Calculated properties

r²SCAN run on Sc6GeC (space group #10) finished: cell volume per atom = 22 Å³ per atom
r²SCAN run on Al6CuAg2 (space group #71) finished: cell volume per atom = 18 Å³ per atom
GGA-PBEsol run on AlCu2BaS4 (space group #121) finished: cell volume per atom = 20 Å³ per atom
SevenNet-l3i5 (machine-learned potential) run on InAlTe2 (space group I4/mcm) finished: cell volume per atom = 33 Å³ per atom